With r²SCAN, we obtain for BeSiO<sub>3</sub> (R-3c) a volume of 7.3 Å³ per atom.
Calculations on OsCoFeGe (F-43m) with r²SCAN yield an energy of formation of -0.03 eV per atom.